Formula  Symmetry  System  Method  Remark  Result  experimental value
Sc3InAl2N6  P4mm  +0.8% biaxial strain in the (001) plane  GGA-PBE  -  strain energy E_s 1.446 meV/atom; avg. in-plane stress (+ = tension) 2.615 GPa  -
MgCd2ZnO4  No. 6  +1.6% (100) biaxial strain, out-of-plane dimension fixed  PBE+D4  -  electron effective mass 0.14 m₀  -
Rb2SbNbO6  No. 225  -  rSCAN  doubtful  directional harmonic mean hole mass ⟨1/m_h*⟩⁻¹ 1.366 m₀  -
Ga2AlN3  No. 156  biaxial ε_∥ = +4.5%, (0001) plane  MACE-MPA-0+D3(BJ) (machine-learned potential)  -  frequency of the lowest Γ-point optical mode (negative values denote imaginary frequencies) 118.2 cm⁻¹  -
ReSTe  No. 187  -  PBE+D3(BJ)  -  frequency of the lowest Γ-point optical mode (negative values denote imaginary frequencies) 29.39 cm⁻¹  -
RuCo3Si8  No. 12  P = 1.5 GPa  MACE-MPA-0 (machine-learned potential)  -  cell volume per atom 13.4 A^3/atom  -
Cr3Mn3Ge2  No. 187  -  GGA-PBE  -  cell volume per atom 12.2 A^3/atom  -
NbZr2TiO8  No. 12  -  MACE-MPA-0 (machine-learned potential)  -  Voigt–Reuss–Hill shear modulus 81.91 GPa; Young's modulus (Voigt–Reuss–Hill average) 215.0 GPa  -
ZrNiAl  No. 189  -  GGA-PBEsol  -  cell volume per atom 15.6 A^3/atom  -
BaSrTi2O6  P4mm  -  GGA-PBEsol  -  theoretical band gap 1.79 eV  Ba0.5Sr0.5TiO3 (alloy, Pm-3m): optical gap = 3.05 eV (film, spin-coated at 5500 rpm on Si, annealed at 850 C, Tauc plot from reflectance)
zirconium dioxide  No. 205  P = 8 GPa  HSE06@PBE  -  theoretical band gap 5.33 eV  ZrO2 (phase not stated) at ambient pressure: band gap = 5.8 eV (indirect)
SiMoN2Br4  No. 38  -  GLLB-SC  -  electron effective mass 1.35 m₀  -